First-principles data

clean InAs(110), reaction Be (adatom) + In (top layer) → Be (top layer) + In (adatom) (an adatom's exchange into the top layer), 1.57 nm² cell by HSE06-D3(BJ)//r²SCAN+rVV10 (remark: not checked against measurements) -> reaction barrier 0.37 eV, activation energy for the back reaction 1.83 eV
hydrogen-terminated AlN(0001) surface, reaction Al(CH3)3(g) + H* → Al(CH3)2* + CH4(g) (exchange with a surface group; the molecule's C atom bonds to the surface group's H atom, and the rest of the molecule stays on the surface) at a surface Al atom, H on three top atoms in four, 1.00 nm² cell by HSE06-D3(BJ)//r²SCAN+rVV10 (remark: not checked against measurements; other bonds change too) -> activation energy from the start of the reaction path 1.95 eV, E_TS relative to separated reactants -0.26 eV, reverse barrier from the adsorbed products 2.01 eV
gaseous Al(dmae)⁺, doublet, cation of: (2-dimethylaminoethoxo)aluminium by ωB97X-D3(BJ) -> distance between the aluminum and oxygen atoms 1.691 Å, distance between the aluminum and nitrogen atoms 1.987 Å, θ(N–Al–O) 93 degrees
carbon dangling bond back-bonded to three silicon atoms near the interface of SiO2 on the polar basal faces of 4H-SiC (model #4), 0.8 Å into the 4H-SiC from interface 2, the C face, (000-1), of 4H-SiC against SiO2, total charge 0, reaction: C• + H2 → C-H + H by r²SCAN+rVV10 (remark: one path at one site in one model; the same calculation in HSE06 missed its lab check) -> transition-state energy relative to the isolated neutral dangling bond and gas-phase H2 0.89 eV, ΔE_rxn (separated reactants → separated products) 0.29 eV
the gas-phase dissociative electron attachment e⁻ + GaClI2 → GaI2 + Cl⁻ by B2GP-PLYP-D3(BJ)//ωB97X-D3(BJ) (remark: not checked against measurements) -> E_th (thermochemical, 0 K) 0.43 eV
the aqueous cleavage of the Si-O bond of SiF3-OSi(NH2)3 (a cluster model of silicon oxynitride) by OH⁻, 3 further explicit waters, etchant at 1 mol/L, associative path by ωB97M-V/SMD//B3LYP-D4 (remark: this method missed its lab check; the change with temperature is unreliable) -> largest free energy barrier at 80 °C measured from the reactants or any preceding minimum 54.1 kJ mol⁻¹, log10 of the per-bond transition state theory rate in s⁻¹ at 80 °C in 1 M etchant 4.9
gas-phase dissociation YCl3(SMe2)⁻ (in loosely held pieces) → YCl2(SMe2) + Cl⁻ by ωB97M-V//ωB97X-D3(BJ) (remark: not checked against measurements) -> 0 K dissociation energy 3.48 eV
Sr3Hg2 (P4/mbm), r2SCAN structure by HSE (remark: a lower, magnetic state may exist) -> v_F (Fermi-surface average) 4.96 ×10⁵ m/s
wurtzite-structure AlN with 8.33% of its cation sites occupied by Dy, stress-free, one quasi-random Al44Dy4N48 cell by r²SCAN+rVV10 (remark: this method missed its lab check) -> thickness-mode electromechanical coupling coefficient kt² 8.4 %
(0001) surface of β-Si3N4 bearing 6.0 NH2 and 6.0 NH per square nanometer, band of the Si-C stretch of CH3 bonded to Si (mixed with the rock of CH3 bonded to Si; bend of NH bonded to two Si; one mode per cell) at the reacting site after the step N-H* + SiMe3Cl → N-SiMe3* + HCl, 1.5 nm² cell by r²SCAN+rVV10 (remark: such values missed their lab check in r2SCAN+rVV10; the product may have lower forms; less sure, as it couples to atoms that were held) -> harmonic frequency 704 1/cm
clean, distorted cubic TaN(100) surface, surface Ta atom (bonded to 5 N, and to C of the adsorbate; 0.6 Å below the adsorbate-free surface's top heavy atom; one of 3 alike) beside intact adsorbed aniline, coverage 0.65 per nm² by r²SCAN+rVV10 (remark: the thin slab distorts; the surface is metastable, as it has a lower form) -> shortest Ta–N bond 2.19 Å, longest Ta–N bond length 2.24 Å, distance from surface Ta to the bonded C atom of the adsorbate 2.37 Å
amorphous Al2O3 with 7.2 OH per nm², reaction O-H* + MoCp2H2 → O-MoH2(C5H5)* + CpH (MoCp2H2 = bis(cyclopentadienyl)dihydridomolybdenum) at a full inhibitor layer of aniline (bound by aniline + OH* → C6H6N* + H2O; 4.5 per nm²), less one molecule per cell,, 1.11 nm² cell, gas at 10 Pa by transition-state theory on rev-vdW-DF2//r²SCAN+rVV10 (remark: not checked against measurements; from a constrained structure, not a true saddle; one patch of a glass that a learned potential made; the final products' energy is unknown; the slab has a lower form; with estimated vibrations) -> log10 of the net rate per site in s⁻¹ at 150 °C, for this reaction in the absence of competing ones -66.9, log10 of the net rate per site in s⁻¹ at 250 °C, for this reaction in the absence of competing ones -54.3, log10 of the net rate per site in s⁻¹ at 350 °C, for this reaction in the absence of competing ones -45.7
NiAl (nickel monoaluminide) (Pm-3m), free-standing 3.06 nm thick (111) film, 37 atomic layers, both faces Al-terminated, 300 K, current along [1-21] by RPBE on rescaled r²SCAN geometries (remark: not checked against measurements) -> ballistic conductance per width G/W at -0.2 eV relative to the Fermi level 28.7 G₀/nm, ballistic conductance per width G/W at -0.1 eV relative to the Fermi level 28.0 G₀/nm, ballistic conductance per width G/W at +0.1 eV relative to the Fermi level 26.1 G₀/nm, ballistic conductance per width G/W at +0.2 eV relative to the Fermi level 28.6 G₀/nm
a-SiO2 after densification, one Ar atom, at one cell's lowest site, centred 2.43 Å from the nearest atom of the undisturbed glass, closest contact Ar to O 2.75 Å, at rest by r²SCAN+rVV10 (remark: the glass is a bond-switching model) -> guest harm. vib. freq. (highest, glass fixed) 200 1/cm, 2nd highest harmonic frequency from the guest-only partial Hessian 100 1/cm, rigid-host harmonic frequency ω of guest mode 3 (in descending order of frequency) 80 1/cm
InN(11-20) surface without adsorbates, reaction Ge (adatom) + In (top layer) → Ge (top layer) + In (adatom) (incorporation of an adatom), 1.40 nm² cell by r²SCAN+rVV10 (remark: not checked against measurements) -> ΔE of incorporation (negative = energetically favorable) -1.57 eV
iodine–gold neutral-atom pair in isolation, lowest electronic state found, relative to the separate atoms by scalar-relativistic Hartree-Fock (remark: not checked against measurements) -> interaction energy ΔE_int at 1.5 Å 38.76 eV, interaction energy ΔE_int at 1.6 Å 24.75 eV, interaction energy ΔE_int at 1.8 Å 9.346 eV, interaction energy ΔE_int at 2 Å 2.582 eV, interaction energy ΔE_int at 2.2 Å -0.257 eV, interaction energy ΔE_int at 2.4 Å -1.279 eV
splitting of chemisorbed SiBr2Cl2 into adsorbed SiBrCl2 and a bromine adatom on Si-terminated Mo5Si3(110) by r²SCAN+rVV10//rev-vdW-DF2 (remark: the same calculation in rev-vdW-DF2 missed its lab check; DFT didn't follow the whole path) -> E_TS − E_IS, with the adsorbed reactant as initial state 0.49 eV, transition-state energy referenced to the vapor-phase reactant -0.01 eV
Si-terminated HfSi(210) (lattice constants b < c < a) with adsorbed SiHCl2 by RPBE//rev-vdW-DF2 (remark: the same calculation in rev-vdW-DF2 missed its lab check) -> formation energy (gas-phase references: HCl, SiH4, H2) -2.15 eV
aqueous Si(OH)3-OSiH3 + HF reaction (Si–O cleavage, SiO2 cluster model), 4 further explicit waters, etchant at 1 mol/L, associative path by PBE0-D3(BJ)/SMD//B3LYP-D4 (remark: this method missed its lab check) -> Gibbs free energy of the reactant complex relative to the separated reactants at 25 °C 17.0 kJ mol⁻¹, first transition-state free energy referenced to the reactants at infinite separation (silicon–fluorine bond formation, 25 °C) 56.9 kJ mol⁻¹, G_rel of the 1st intermediate (adduct, T = 25 °C, referenced to separated reactants) 41.0 kJ mol⁻¹, G_rel of intermediate 2 (adduct, 25 °C, reference: reactants at infinite separation) 43.5 kJ mol⁻¹, Gibbs free energy of the product complex relative to the separated reactants at 25 °C 10.8 kJ mol⁻¹
the gas-phase reaction [CaF2]2 → 2 CaF2 by a collision-limit estimate on CCSD(T)//PBE0-D3(BJ) (remark: not checked against measurements) -> log10 of the upper-bound first-order rate constant (s⁻¹) in the high-pressure limit at 200 °C -12.8, log10 of the upper-bound first-order rate constant (s⁻¹) in the high-pressure limit at 300 °C -7.4, log10 of the upper-bound first-order rate constant (s⁻¹) in the high-pressure limit at 400 °C -3.6
Si–H oxidation in Si(GeH3)(OH)2–H (SiGe model cluster) by HO2⁻(aq), 3 further explicit waters, etchant at 1 mol/L, multistep oxidation by r²SCAN-D4/SMD//B3LYP-D4 (remark: this method missed its lab check) -> largest free energy barrier at 25 °C measured from the reactants or any preceding minimum 32.5 kJ mol⁻¹, log10 of the per-bond transition state theory rate in s⁻¹ at 25 °C in 1 M etchant 7.1
InGaZnO4 quenched into the amorphous state at 3 K ps⁻¹, Ga atom (bonded to 4 O at 1.84 to 1.87 Å), defect-free, quenched sample 1 by HSE06 on r²SCAN geometries (remark: such values missed their lab check; a learned potential made the glass) -> C_Q (e²qQ/h) of ⁷¹Ga 25.8 MHz
In2O3 (amorphous), O atom (bonded to 4 In at 2.14 to 2.27 Å), defect-free, quenched sample 2 by LAK on r²SCAN geometries (remark: such values missed their lab check; a learned potential made the glass) -> ¹⁷O quadrupole coupling C_Q (eQV_zz/h) -2.11 MHz
lithium–cadmium neutral-atom pair in isolation, lowest electronic state found, the interaction energy over the bare nuclei's repulsion by scalar-relativistic r²SCAN (remark: not checked against measurements) -> screening function at an interatomic distance of 0.8 Å 0.0295, screening function at an interatomic distance of 0.9 Å 0.0213, screening function at an interatomic distance of 1 Å 0.0154, screening function at an interatomic distance of 1.1 Å 0.0114, screening function at an interatomic distance of 1.2 Å 0.00852, screening function at an interatomic distance of 1.3 Å 0.00649